When an O atom (bonded to 1 Ga and 2 Zn at 1.87 to 2.05 Å) in a-InGaZnO4 (undefected host, quenched structure no. 4) is calculated with r2SCAN (remark: such values missed their lab check; a learned potential made the glass), the ¹⁷O quadrupole coupling constant (C_Q) is 3.28 MHz and the ηQ is 0.62.